[rev-vdW-DF2] Ge-doped Rh(110) (one substitutional dopant, site 5.2 Å below the surface): z(Ge) − z(top atoms of clean surface) = -5.25 angstrom, distance of Ge from the ideal lattice position = 0.02 angstrom, distance between Ge and the closest Rh atom = 2.66 angstrom, partial charge on Ge from Bader analysis = 0.51 e, largest host-lattice atomic displacement u_max = 0.02 angstrom